Computed values

We ran MACE-MPA-0+D3(BJ) (machine-learned potential) on ordered Cd0.75Hg0.25Te (Amm2) and found that its E_f is -0.23 eV/atom.

We ran vdW-DF3-opt1 on Hf(Ta) in Ta2W3Mo2 (C2/m) (1 out of 8) and found that its N(E) within ~0.4 eV of E_F is 0.601 states/eV per atom.

When the (110) facet of Au2GaSn2 (Cmc21) (8.1 Å slab) is calculated with r2SCAN meta-GGA, the WF is 4.29 eV.

We ran r2SCAN meta-GGA on the (100) facet of Sc3Se2S (Immm) (3.7 Å slab) and found that its N(E) within ~0.2 eV of E_F is 0.672 states/eV per atom.

We ran r2SCAN meta-GGA on Pt(Pd) in Cs2PbPdCl6 (Fm-3m) (1 out of 4) and found that its unit-cell parameter a is 10.61 angstrom, its average nearest-neighbor distance at the 6-coordinate dopant site is 2.460 angstrom and its volumetric strain based on volume per atom is 0.438 %.

When LaIrGe (P213) is calculated with r2SCAN meta-GGA, the E_f is -0.95 eV/atom.

When Zr2Nb2WC5 (Cm) is calculated with TM, the N(E) within ~0.4 eV of E_F is 0.308 states/eV per atom.

We ran SCAN on InAl3As2P2 (Pmm2) and found that its volume per atom is 22.7 A^3/atom.

We ran DFT (PBEsol) on Ba3Al2GeSi (Imm2) and found that its E_f is -0.45 eV/atom.

When the (100) facet of PtCu3 (I4/mmm) (3.7 Å slab) is calculated with r2SCAN meta-GGA, the surface energy γ is 1.91 J/m^2.

We ran r2SCAN meta-GGA on Pt(Se)⁰ (site 2 of 2) in Pt3TeSSe4 (P3) (cell size N_atoms = 27) and found that its N(E) within ~0.4 eV of E_F is 0.224 states/eV per atom.

When the (10-10) facet of YCuIn (P-62m) (19.3 Å slab) is calculated with r²SCAN+D3(BJ)-ATM (remark: doubtful), the N(E) within ~0.2 eV of E_F is 0.577 states/eV per atom.

We ran PET-OMat-S (machine-learned potential) on Hf3Co2Cu (P4/mmm) and found that its C44 is 45.46 GPa, its Hill-averaged Poisson ratio is 0.363, its polycrystalline longitudinal elastic wave velocity v_l is 3.971 km s⁻¹, its aggregate shear-wave velocity V_S is 1.840 km s⁻¹ and its Debye temperature (elastic) is 244.4 K.

When Ni(Pt) (11-fold site) in LaPt6Ge3Si (P-6m2) (1 out of 18) is calculated with HSE06 hybrid DFT, the N(E) within ~0.4 eV of E_F is 0.297 states/eV per atom.

When the (110) facet of ScHfRhZn (P4mm) (9.1 Å slab) is calculated with r²SCAN+SOC, the WF is 3.96 eV.

When GaSn2Bi (I-42d) is calculated with r2SCAN meta-GGA, the E_f is 0.04 eV/atom.